First-principles data

* a-InGaZnO₄, O atom (neighbours Ga at 1.81 Å (which has 4 O), In at 2.17 Å (5 O), In at 2.21 Å (6 O); 3.6 Å from the defect) at an O vacancy holding one H (charge 0; as H on metal; the missing O was bonded to 2 In, 1 Ga and 1 Zn; nearest metals In at 1.9 Å, In at 2.1 Å, Zn at 2.2 Å, Ga at 3.3 Å and Ga at 3.4 Å): LAK on r2SCAN geometries (remark: a learned potential made the glass; it may ionize in a larger cell; this form is never the stable one in HSE06) s-channel spin population in the atom's projector augmented-wave sphere 0.007 electrons, p-projected spin density integrated over the atomic PAW sphere 0.058 electrons
* Ru(0001) (clean surface), reaction Hf(NMe2)4 → Hf(NMe2)3* + NMe2* (Hf(NMe2)4 = tetrakis(dimethylamido)hafnium) at a full inhibitor layer of methoxytrimethylsilane (bound by SiMe3(OMe) → SiC4H11O* + ½ H2; 2.5 per nm²), less one molecule per cell,, supercell area 1.57 nm², p_gas = 10 Pa: transition-state theory on rev-vdW-DF2//r2SCAN+rVV10 (remark: not checked against measurements; from a constrained structure, not a true saddle; with estimated vibrations) log10 of the first-order rate constant for reaction of the adsorbed species, in s⁻¹, at 250 °C 9.4
* Mo(110) with half a monolayer of O adsorbed at three-fold hollows in a (2×1) pattern, F atom (bonded to W; one of 4 alike) of intact adsorbed WF6, coverage 0.89 × 10¹⁴ cm⁻²: RPBE ΔSCF on r2SCAN+rVV10 geometries (remark: not checked against measurements) F 1s CLS vs. W-bonded F in gas-phase WF₆ (WF of the adsorbate-free surface added) -3.90 eV
* single gas-phase pair of neutral Si and Mn atoms, head-on approach along the lowest potential curve found, at the stated c.m. energy: scalar-relativistic MP2 (remark: not checked against measurements) r_min at 1 eV 1.841 angstrom, r_min at 3 eV 1.601 angstrom, r_min at 100 eV 0.895 angstrom, r_min at 300 eV 0.673 angstrom, r_min at 1000 eV 0.4462 angstrom, r_min at 3000 eV 0.2945 angstrom
* SnS-type GeS monolayer, at +4% strain along the zigzag axis with the other axis held, in a form with the polar displacement turned along the zigzag axis, on the polar form's lattice: GGA-PBEsol (remark: not checked against measurements) E_tot w.r.t. the polar form 58.32 meV per 4-atom cell
* 4H-silicon carbide, substitutional B on the Si site, 4H polytype, charge -1, C3v symmetry, local vibrational mode: the 2nd highest of 3, 2-fold degenerate, in a phonon gap: r²SCAN (remark: its lab check passed, but had no case like this) harmonic wavenumber 668 1/cm, harmonic wavenumber ν̃ after ¹¹B → ¹⁰B isotope substitution of the defect boron atom 674 1/cm
* alpha-quartz SiO2 (space group P3221), interstitial Fe, net spin 4 μB at charge +2 and 3 μB at charge +1: r²SCAN (remark: the carrier changes its orbital on the way; a real capture probably passes through an excited state; one vibration describes it poorly; from an extrapolated curve; such barriers missed their lab check, and real ones can be far lower) classical thermal barrier for hole capture from the 1D configuration-coordinate model, starting charge state +1 0.71 eV
* gas-phase reaction SnCl2(NMe2)2 → SnCl(NMe2)2 + Cl: a collision-limit estimate on r2SCAN-D4//PBE0-D3(BJ) (remark: not checked against measurements) maximum possible log10 k∞ at 200 °C, k∞ in s⁻¹ -18.7, maximum possible log10 k∞ at 300 °C, k∞ in s⁻¹ -12.3, maximum possible log10 k∞ at 400 °C, k∞ in s⁻¹ -7.8